formula & symmetry & method & shear modulus (Hill average) [GPa] & Young's modulus (Hill average) [GPa] & elastic constant C11 [GPa] & elastic constant C12 [GPa] & elastic constant C13 [GPa] \\
\hline
CaFAt & P4/nmm & rVV10 & 15.99 & 40.35 & 78.52 & 13.65 & 15.46 \\